Relaxed structures from a DFT study of OH on As's site in free-standing monolayer arsenene (buckled honeycomb)

They can include metastable forms and reference structures, such as a clean host or a free molecule. Learned potentials proposed many of the starting structures, and made any amorphous part.

A slab (As161HO, charge -2), relaxed in r2SCAN+rVV10:
163
Lattice="32.0565 0 0 -16.0283 27.7618 0 0 0 17" pbc="T T F"
As 15.641 27.64 7.304
As -0.002 18.499 7.434
As 3.571 18.5 7.448
As -1.789 21.598 7.449
As 1.785 21.596 7.445
As -0.003 12.302 7.541
As -5.355 15.399 7.519
As -1.788 15.404 7.477
As 1.783 15.4 7.471
As 5.355 15.406 7.5
As -7.138 18.495 7.502
As -3.575 18.504 7.456
As 7.142 18.509 7.49
As 10.692 18.486 7.542
As -8.928 21.601 7.533
As -5.366 21.61 7.482
As 5.36 21.6 7.476
As 8.935 21.617 7.531
As -14.231 24.742 7.543
As -3.579 24.696 7.517
As 0 24.691 7.494
As 3.576 24.691 7.505
As 3.625 0.044 7.569
As 10.679 0.029 7.64
As 14.251 0.023 7.588
As 17.807 0.025 7.583
As 21.358 0.022 7.598
As -1.787 9.205 7.649
As -3.57 12.303 7.568
As 3.568 12.304 7.553
As 7.128 12.3 7.594
As 10.693 12.32 7.645
As 24.92 12.319 7.615
As 8.914 15.395 7.556
As 12.477 15.419 7.615
As 16.028 15.423 7.641
As 19.58 15.42 7.625
As 23.136 15.417 7.578
As 14.256 18.523 7.602
As 17.808 18.508 7.593
As 21.354 18.521 7.568
As -12.478 21.626 7.583
As 12.486 21.598 7.585
As 16.017 21.626 7.601
As -10.722 24.718 7.6
As -7.162 24.72 7.564
As 7.157 24.699 7.556
As 10.743 24.73 7.621
As 14.288 24.715 7.647
As 24.943 0.032 7.68
As 7.095 0.073 7.71
As 28.552 0.074 7.749
As 12.459 3.095 7.707
As 16.026 3.099 7.681
As 19.593 3.099 7.686
As 23.161 3.091 7.722
As 10.681 6.159 7.749
As 14.244 6.17 7.733
As 17.808 6.174 7.728
As 21.372 6.168 7.737
As 24.927 6.164 7.747
As 1.785 9.2 7.666
As 5.34 9.2 7.667
As 8.907 9.223 7.695
As 12.469 9.241 7.715
As 16.026 9.25 7.724
As 19.586 9.249 7.721
As 23.141 9.239 7.704
As 26.705 9.221 7.677
As 14.251 12.33 7.679
As 17.805 12.334 7.686
As 21.36 12.329 7.659
As 8.898 3.072 7.766
As 26.713 3.059 7.788
As 0.031 6.112 7.809
As 3.525 6.091 7.824
As 7.118 6.123 7.779
As 28.487 6.118 7.778
As -1.744 3.114 7.86
As 5.296 3.093 7.867
As 1.745 2.81 8.265
As -3.557 16.458 8.843
As 0 16.453 8.82
As 3.557 16.453 8.832
As -5.342 19.542 8.838
As -1.779 19.533 8.805
As 1.779 19.531 8.801
As 5.338 19.534 8.832
As -3.562 22.611 8.842
As 0 22.607 8.822
As 3.56 22.608 8.836
As -5.331 13.373 8.931
As -1.777 13.374 8.888
As 1.777 13.37 8.881
As 5.334 13.375 8.909
As -7.11 16.458 8.897
As 7.117 16.46 8.875
As 10.664 16.453 8.938
As -8.887 19.542 8.898
As 8.905 19.543 8.88
As 12.442 19.538 8.939
As 19.586 19.564 8.947
As -10.671 22.619 8.941
As -7.131 22.627 8.883
As 7.122 22.614 8.882
As 10.698 22.633 8.937
As 17.805 22.695 8.937
As -5.344 25.687 8.934
As -1.778 25.685 8.892
As 1.783 25.686 8.885
As 5.343 25.692 8.912
As -12.497 25.8 8.936
As 16.069 25.842 8.879
As 12.486 0.996 9.01
As 16.03 1.001 8.987
As 19.578 1 8.993
As 23.125 0.994 9.03
As -3.553 10.288 8.996
As -0.005 10.29 8.976
As 3.56 10.293 8.989
As 7.106 10.279 9.016
As 24.939 10.294 9.031
As 8.885 13.366 8.965
As 12.457 13.381 9.013
As 16.024 13.385 9.038
As 19.596 13.386 9.026
As 23.159 13.384 8.983
As 14.242 16.475 8.986
As 17.812 16.474 8.99
As 21.376 16.475 8.955
As 16.04 19.568 8.964
As 14.232 22.575 9.005
As -8.931 25.713 8.979
As 8.915 25.695 8.981
As 12.517 25.727 9.033
As 5.271 0.963 9.101
As 8.951 0.996 9.095
As 30.396 0.966 9.068
As 10.691 4.097 9.113
As 14.25 4.097 9.078
As 17.808 4.098 9.069
As 21.366 4.097 9.087
As 24.928 4.104 9.124
As -1.777 7.198 9.096
As 1.778 7.225 9.147
As 5.329 7.187 9.11
As 8.9 7.198 9.111
As 12.464 7.198 9.104
As 16.026 7.197 9.099
As 19.589 7.198 9.1
As 23.15 7.205 9.103
As 26.708 7.206 9.105
As 10.675 10.29 9.052
As 14.242 10.293 9.077
As 17.808 10.294 9.08
As 21.374 10.299 9.066
As 26.63 1.019 9.155
As 7.137 4.084 9.177
As 28.471 4.087 9.185
As 3.595 4.131 9.324
As -0.059 4.167 9.321
H 1.986 0.878 9.377
O 1.584 1.712 9.696
